Computed values

Calculations on Al(CH3)3* → Al(CH3)2* + CH3* on CH2CHCH2-precovered (2.9 nm⁻²) Al/Ir-terminated IrAl(110) (lateral cell area: 1.02 nm²) with RPBE//rev-vdW-DF2 (remark: no saddle, as the path falls straight to the products) yield a peak energy of the proposed pathway relative to the adsorbed products at infinite separation of 0.81 eV and a maximum energy along the proposed reaction path, relative to the gas-phase reactant of 0.17 eV.